DFT results

Calculations on MgCd3S2Se2 (#160) with vdW-DF3-opt1 yield a ΔEf of -0.77 eV atom⁻¹. With HSE06, we obtain for Cu3Al (#25) a computed electronic band gap of 0.00 eV. Calculations on Ti2ZnAl3 (#166) with HISS yield a computed electronic band gap of 0.00 eV. Calculations on La6SbPSe4 (#12) (lattice parameters set to La6AsPSe4 values) with r²SCAN+D4 yield a D(E) averaged from about 0.4 eV below to about 0.4 eV above EF of 0.464 states/eV per atom. With PBEsol, we obtain for RuIrGa2 (#123) a bulk elastic modulus of 238 GPa. With r2SCAN, we obtain for Zr2VC (#187) a density of 6.280 g/cm^3, a mean nearest-neighbour (NN) spacing of 2.378 Å, an a of 3.119 Å, a c-axis lattice parameter of 15.40 Å and a mean distance d_avg of the 3 nearest atoms from the V site of 2.058 Å. Calculations on SrRuRhAs2 (I-4m2) with HSE06 yield a D(E) averaged from about 0.2 eV below to about 0.2 eV above EF of 0.273 states/eV per atom, a polycrystalline shear modulus in the Voigt-Reuss-Hill approximation of 42.18 GPa, a VRH-averaged elastic modulus E of 108.9 GPa, a C11 of 200.4 GPa, a C12 of 74.86 GPa and a C13 of 51.94 GPa. With r²SCAN+D3(BJ)-ATM, we obtain for Cs5CuO2Te (#123) a volume of 37.2 Å^3/atom.